Calculated properties

rVV10 gives a nanosheet of BiInTe₃ (P2₁/m) (1 monolayer) a CBM depth below vacuum of 4.9 eV.
TASK predicts that a nanosheet of Mg₂VBr₆ (C2/m) (2-layer) has a CBM depth below vacuum of 3.1 eV.